Computed values

compound; symmetry; theory; result
Rb2SrCeS4; P2/m, No. 10; r2SCAN+rVV10; "dNN(Ce–S) 2.70 Å; dNN(Sr–S) 2.96 Å; dNN(Rb–S) 3.26 Å"
GeSiSe3; C2/m, No. 12; r2SCAN+rVV10; "in-plane electron effective mass 0.26 m_e; electron DOS mass mde 0.64 m_e; effective density of states for electrons at T = 300 K 1.3e+19 cm^-3; splitting between the lowest and second-lowest conduction bands 0.04 eV; effective hole mass 0.89 m_e; in-plane hole mass 0.61 m_e"
Y4Te3Se2S2; C2/m, No. 12; r2SCAN+rVV10; "computed minimum direct band gap 1.67 eV; computed SOC-corrected band gap 1.55 eV"
Cs2Li4BiSb; Pmm2, No. 25; r2SCAN+rVV10; electron effective mass m* 0.24 m_e
HfCrGe; I4/mmm, No. 139; r2SCAN meta-GGA; "ε′(633 nm) 1.2; imaginary part of the relative permittivity at 633 nm 21"
Ca2GaSn; P21/m; r2SCAN meta-GGA; "Im ε_inter at ħω = 0.5 eV 3.4; Im ε_inter at ħω = 0.75 eV 4.4; Im ε_inter at ħω = 1 eV 7.2; Im ε_inter at ħω = 1.25 eV 12; Im ε_inter at ħω = 1.5 eV 14; Im ε_inter at ħω = 2 eV 20"
Mg2AlPaS6; R3; r2SCAN meta-GGA; "convex hull distance ΔE_hull 79 meV/atom; energy of cohesion 4.64 eV/atom; theoretical density 3.97 g/cm³; formation energy per atom including spin-orbit coupling -1.539 eV/atom"
AgPaV2O8; P-3m1, No. 164; r2SCAN meta-GGA; volume 16.0 Å³ per atom